r²SCAN+rVV10 gives one O2 molecule on free-standing graphene with a divacancy (dissociated, with chemical bonding to the sheet) (remark: bonds of the sheet break open; one such state, which may not be the lowest) a distance of its centre of mass from the sheet's mid-plane of 0.00 Å, a lateral distance of its centre of mass from the defect's centre of 0.00 Å, a Bader charge of the molecule's atoms together of -2.27 e, a shortest distance from the molecule's O to the sheet's C of 1.38 Å, a O-O distance between the molecule's formerly bonded atoms of 2.268 Å and a largest displacement of an atom of the sheet of 0.44 Å.

r²SCAN+rVV10 predicts that one CH4 molecule on free-standing monolayer 1H-MoS2 with a hole of one ring (three Mo and three S columns) (at the vdW adsorption minimum) (remark: the well may be in a higher spin state; the molecule can also react with the sheet) has a distance of its centre of mass from the sheet's mid-plane of 0.20 Å, a lateral distance of its centre of mass from the defect's centre of 0.07 Å, a Bader charge of the molecule of -0.06 e, a shortest distance from the molecule's H to the sheet's Mo of 2.76 Å, a shortest distance from the molecule's C to the sheet's Mo of 3.60 Å and a longest C-H bond length in the molecule of 1.101 Å.